Formula & System & Functional & Remark & Result \\
\hline
H/Ru(0001) (1 ML, fcc hollow) & surface Ru atom (bonded to H and 9 Ru, and to O of the adsorbate; level with the adsorbate-free surface's top heavy atom) beside intact adsorbed O3, areal coverage of 0.99 per square nanometer & RPBE ΔSCF on r2SCAN+rVV10 geometries & at best metastable, as a reacted form is lower; a bond of the surface opens & binding energy E$_{b}$ of the ruthenium 3d5/2 level with respect to the Fermi energy after calibration to one experimental line 280.08 eV; Ru 3d5/2 binding energy shift relative to the substrate peak 0.08 eV \\
bare RuAl(110) surface & surface Ru atom (bonded to H, 6 Al and 4 Ru; level with the adsorbate-free surface's top heavy atom; one of 2 alike) beside reacted PH3 (split into HP (on Ru) and 2 × H (on Ru)), areal coverage of 1.00 per square nanometer & RPBE ΔSCF on r2SCAN+rVV10 geometries & its lab check passed, but had no case like this; its calibration, in a metal, may not carry over; other products may be lower & binding energy E$_{b}$ of the ruthenium 3d5/2 level with respect to the Fermi energy after calibration to one experimental line 278.65 eV \\